Calculated properties

crystal  space group  case  theory  result
orthorhombic molybdenum diarsenide  No. 36  (001) plane strained biaxially by +1%  PBEsol+DMFT  long-time d-shell moment in the paramagnet (maximum over sites) 0.086 Bohr magnetons; maximum equal-time d-shell moment 1.738 Bohr magnetons; quasiparticle mass enhancement 1/Z 1.115
La2Ni4Al3Si  P-4m2  -  PBEsol+DMFT  long-time d-shell moment in the paramagnet (maximum over sites) 0.084 Bohr magnetons; maximum equal-time d-shell moment 0.987 Bohr magnetons; quasiparticle mass enhancement 1/Z 1.137
cubic Mn4CoRh7Al4  No. 215  -  PBEsol+DMFT  long-time d-shell moment in the paramagnet (maximum over sites) 3.770 Bohr magnetons; maximum equal-time d-shell moment 3.905 Bohr magnetons
rhombohedral perovskite LaCuO3  -  +1% biaxial (0001) strain at constant perpendicular cell length  PBEsol+DMFT  long-time d-shell moment in the paramagnet (maximum over sites) 0.112 Bohr magnetons; maximum equal-time d-shell moment 0.939 Bohr magnetons; quasiparticle mass enhancement 1/Z 1.321